Crystal & Symmetry & System & Method & Surface energy [J/m²] \\
\hline
(100) Cu₃Ni₂Ba surface & Cmcm & no spin & RPBE & 0.9 \\